## RuSnSr2O6 (I4/m, #87)
DFT-PBEsol results
heat of formation: -2.1 eV/atom

## Ti2AgScO6 (I-42m, #121)
MACE-MPA-0 (machine-learned potential) results
heat of formation: -2.7 eV/atom

## Ge5C3 (P3m1)
PET-OMAD-S (machine-learned potential) results
heat of formation: 0.5 eV/atom

## AuCrTe2 (P-3m1)
DFT (r2SCAN) results
remark: doubtful: it includes the strain energy of another functional's geometry
heat of formation: -0.2 eV/atom

## ordered Ta0.5Nb0.5Mo (C2/m, #12)
PET-OMat-S (machine-learned potential) results
heat of formation: -0.1 eV/atom

## Bi2LiNaO6 (R3, #146)
WC results
remark: doubtful: it includes the strain energy of another functional's geometry
heat of formation: -1.2 eV/atom

## TaNbVN3 (Pm)
DFT-PBE results
heat of formation: -1.1 eV/atom

## TaSiC2 (Pm, #6)
PET-MAD-S 1.6 (machine-learned potential) results
heat of formation: -0.1 eV/atom

## MoHfN2 (P4/mmm, #123)
DFT-PBEsol results
heat of formation: -1.1 eV/atom

## Tl2GaIn2Sb5 (Imm2, #44)
LAK results
remark: doubtful: it includes the strain energy of another functional's geometry
heat of formation: -0.1 eV/atom

## ordered CdS0.25Se0.75 (P3m1, #156)
DFT-PBEsol results
heat of formation: -0.6 eV/atom

## ordered Ta0.25Nb0.75O2 (Cmmm, #65)
DFT (r2SCAN) results
remark: doubtful: it includes the strain energy of another functional's geometry
heat of formation: -2.7 eV/atom

## AgAu4 (R-3m, #166)
DFT (r2SCAN) results
remark: doubtful: it includes the strain energy of another functional's geometry
heat of formation: 0.0 eV/atom

## Cs2SnZnBr6 (I4/m)
PET-OMat-S+D3(BJ) (machine-learned potential) results
heat of formation: -1.5 eV/atom

## Hf2SiN3 (C2/m, #12)
DFT-PBEsol results
heat of formation: -1.2 eV/atom

## Zn2HgTe3 (P3m1, #156)
PBE+D3(BJ) results
remark: doubtful: it includes the strain energy of another functional's geometry
heat of formation: -0.3 eV/atom

## Cr3MnSe4 (P2/m)
DFT (LDA) results
remark: not the ground state; doubtful: it includes the strain energy of another functional's geometry
heat of formation: -0.1 eV/atom

## half-Heusler NiVSb
DFT-PBEsol results
heat of formation: -0.1 eV/atom

## Sn2CGe (P-4m2, #115)
DFT-PBE results
remark: doubtful: it includes the strain energy of another functional's geometry
heat of formation: 0.6 eV/atom

## Zn4SSe2Te (P3m1)
PET-MAD-S 1.6 (machine-learned potential) results
heat of formation: -0.8 eV/atom

## InSb (P6_3/mmc, #194)
DFT-PBEsol results
heat of formation: 0.0 eV/atom
expt.: InSb (zincblende, F-43m): formation enthalpy = -30.5 kJ/mol (300 K)

## Nb2SSe3 (P3m1)
vdW-DF-C09 results
remark: doubtful: it includes the strain energy of another functional's geometry
heat of formation: -1.0 eV/atom

## NbTaNa2O6 (P4/mmm, #123)
DFT (r2SCAN) results
remark: doubtful: it includes the strain energy of another functional's geometry
heat of formation: -2.8 eV/atom

## ZnHgCd2Te4 (P3m1, #156), P3m1 order with 10% unlike pairs
DFT (r2SCAN) results
heat of formation: -0.4 eV/atom

## Pd2Ir2GeSi3 (Pm, #6)
DFT-PBEsol results
heat of formation: -0.6 eV/atom

## ZrTe2O8 (P-3m1, #164)
PBE+D3(BJ) results
heat of formation: -1.4 eV/atom

## Ge5HfN8 (F-43m, #216)
DFT-PBE results
heat of formation: -0.1 eV/atom

## Sn2La3Ca3 (Pmmm, #47)
DFT-PBEsol results
heat of formation: -0.4 eV/atom

## KTlH4N2 (Pm)
PET-OMat-S (machine-learned potential) results
heat of formation: -0.2 eV/atom

## Ni2PtCoRu4 (P4/mmm, #123)
DFT-PBE results
remark: doubtful: it includes the strain energy of another functional's geometry
heat of formation: 0.2 eV/atom

## ReMoSe4 (P-6m2, #187)
rVV10 results
heat of formation: -0.3 eV/atom

## Cr2YLaO6 (R3, #146)
revPBE results
remark: doubtful: it includes the strain energy of another functional's geometry
heat of formation: -2.6 eV/atom